Calculated properties

Compound, Symmetry, System, Theory, Remark, Result
TlInBr2Cl, P1, -, r2SCAN, -, compression modulus 16 GPa
dinickel phosphide, I4/mcm, at 8 GPa, PBEsol, -, lowest optical phonon frequency at Γ (imaginary shown as negative) 54.11 1/cm
InGeCrF6, P3, -, rVV10, -, lowest optical phonon frequency at Γ (imaginary shown as negative) 53.42 1/cm
In5GaP6, P-4m2, -, r2SCAN, -, average volume per atom 24.8 Å3/atom
Ca4H6BrCl, C2/m, -, optB88-vdW, doubtful: it includes the strain energy of another functional's geometry, ΔH_mix relative to Ca2H3Br (P-3m1) and Ca2H3Cl (P-3m1) 2.800 meV atom⁻¹
Sr3PbO4, I4mm, -, LDA, -, formation energy from the elements -2.59 eV per atom
Ba2CaSnSe2S2, P2/m, -, PBEsol, -, conduction-band effective mass 0.42 m₀
K2CuGaF6, C2/m, -, PBEsol, -, ε(0) 4.5